First-principles data

Task: estimate the r2SCAN+rVV10 result for CsN3(101) [I4/mcm] covered by Nb6C5(11-1) [C2/m] (remark: this method failed a lab check: work of separation).
Answer: work of separation per unit area 1.62 J/m2

Q: What does r2SCAN+rVV10 give for the interface between TiN(001) and AlN(10−10) (remark: this method failed its lab check)?
A: The interface separation energy is 1.46 J/m2, the adhesion work (no more than twice the surface energy of the metal) is 1.46 J/m2 and the Young's contact angle is 101 deg.

Q: What does r2SCAN+rVV10 give for R-3c Fe2O3(10-11) on Fm-3m SrPo(100)?
A: The work of separation per unit area is 0.83 J/m2, the shortest nearest-neighbor distance across the interface is 2.44 angstrom and the interfacial dipole is 0.90 eV.

Task: estimate the r2SCAN+rVV10 result for Sb2Te(0001) [P-3m1] covered by HfB2(10-11) [P6/mmm].
Answer: work of separation per unit area 1.02 J/m2, shortest nearest-neighbor distance across the interface 2.42 angstrom and contact potential difference -0.07 eV

Q: What does r2SCAN+rVV10 give for KSnAs(10-10) [P6_3mc] covered by BN(0001) [P6_3/mmc]?
A: The work of separation per unit area is 0.26 J/m2, the shortest nearest-neighbor distance across the interface is 3.13 angstrom and the interfacial dipole is -0.38 eV.

Task: estimate the r2SCAN+rVV10 result for Fm-3m TiC(100) on I4/mmm TaNi2(001).
Answer: work of separation per unit area 4.73 J/m2, shortest nearest-neighbor distance across the interface 1.86 angstrom and contact potential difference -0.64 eV

Task: estimate the r2SCAN+rVV10 result for the interface between TiN(001) and InTaO4(−111) (remark: this method failed a lab check: a work of adhesion's change between two substrates).
Answer: interface separation energy 1.65 J/m2, adhesion work (no more than twice the surface energy of the metal) 1.65 J/m2 and Young's contact angle 94 deg

Q: What does r2SCAN+rVV10 give for InGaP2(112) [P-4m2] [zincblende (110)] covered by CaF2(110) [Fm-3m]?
A: The work of separation per unit area is 0.85 J/m2, the shortest nearest-neighbor distance across the interface is 1.99 angstrom and the interfacial dipole is -2.15 eV.

Q: What does r2SCAN+rVV10 give for LaN(100) [Fm-3m] covered by Ta2N(0001) [P-31m] (remark: this method failed a lab check: work of separation)?
A: The work of separation per unit area is 2.82 J/m2.

Task: estimate the r2SCAN+rVV10 result for Sb2Se3(100) [Pnma] covered by Co2MnSi(110) [Fm-3m] (remark: this method failed a lab check: work of separation).
Answer: work of separation per unit area 1.84 J/m2

Task: estimate the r2SCAN+rVV10 result for Mg3BN3(10-10) [P6_3/mmc] covered by La2O2Te(101) [I4/mmm].
Answer: work of separation per unit area 0.99 J/m2, shortest nearest-neighbor distance across the interface 1.96 angstrom and interfacial dipole -0.72 eV

Q: What does r2SCAN+rVV10 give for Ba2ZrS4(001) [I4/mmm] covered by CuTe(001) [Pmmn] (remark: this method failed a lab check: work of separation)?
A: The work of separation per unit area is 0.32 J/m2.

Task: estimate the r2SCAN+rVV10 result for SrTe(100) [Fm-3m] covered by SrN2O6(100) [Pa-3].
Answer: work of separation per unit area 0.29 J/m2, shortest nearest-neighbor distance across the interface 2.62 angstrom and interfacial dipole 0.03 eV

Q: What does r2SCAN+rVV10 give for RuAl(110) on PtSi(210) (MnP structure) (remark: this method failed its lab check)?
A: The interface separation energy is 3.18 J/m2, the adhesion work (no more than twice the surface energy of the metal) is 3.18 J/m2 and the Young's contact angle is 80 deg.

Q: What does r2SCAN+rVV10 give for Te(10-10) [P3_121] covered by Ba2PCl(10-14) [R-3m]?
A: The work of separation per unit area is 0.85 J/m2, the shortest nearest-neighbor distance across the interface is 2.50 angstrom and the interfacial dipole is -1.72 eV.

Q: What does r2SCAN+rVV10 give for Cu2CdSnTe4(001) [I-42m] covered by BaAgP(10-10) [P6_3/mmc]?
A: The work of separation per unit area is 0.83 J/m2, the shortest nearest-neighbor distance across the interface is 2.31 angstrom and the interfacial dipole is -0.96 eV.

Q: What does r2SCAN+rVV10 give for the interface between Zr(0001) and B-terminated TiB2(0001)?
A: The interface separation energy is 7.61 J/m2, the adhesion work (no more than twice the surface energy of the metal) is 3.90 J/m2, the Young's contact angle is 0 deg and the interlayer distance at the interface is 1.77 angstrom.

Q: What does r2SCAN+rVV10 give for Pd2Si(0001) [P-62m] covered by Zr2InN(0001) [P6_3/mmc]?
A: The work of separation per unit area is 4.55 J/m2, the shortest nearest-neighbor distance across the interface is 2.74 angstrom and the contact potential difference is 0.01 eV.

Task: estimate the r2SCAN+rVV10 result for the interface between CuAu(101) and WO3(010) (remark: this method failed a lab check: a work of adhesion's change between two substrates).
Answer: interface separation energy 0.65 J/m2, adhesion work (no more than twice the surface energy of the metal) 0.65 J/m2 and Young's contact angle 123 deg

Q: What does r2SCAN+rVV10 give for BN(0001) [P6_3/mmc] covered by NiMnSb(111) [F-43m] (remark: this method failed a lab check: work of separation)?
A: The work of separation per unit area is 0.40 J/m2.

Task: estimate the r2SCAN+rVV10 result for I4/mmm SrO2(001) on P4/nmm NdSF(001).
Answer: work of separation per unit area 0.36 J/m2, shortest nearest-neighbor distance across the interface 2.96 angstrom and interfacial dipole -0.23 eV

Q: What does r2SCAN+rVV10 give for Dy2O3(110) [Ia-3] covered by GaSb(110) [F-43m]?
A: The work of separation per unit area is 0.58 J/m2, the shortest nearest-neighbor distance across the interface is 1.88 angstrom and the interfacial dipole is 1.35 eV.

Task: estimate the r2SCAN+rVV10 result for Lu2Ti2O7(100) [Fd-3m] covered by LaP(100) [Fm-3m].
Answer: work of separation per unit area 0.80 J/m2, shortest nearest-neighbor distance across the interface 2.20 angstrom and interfacial dipole -0.16 eV

Task: estimate the r2SCAN+rVV10 result for Pmn21 TaIrTe4(001) on Fm-3m CoSi2(111).
Answer: work of separation per unit area 0.53 J/m2, shortest nearest-neighbor distance across the interface 2.50 angstrom and contact potential difference -0.59 eV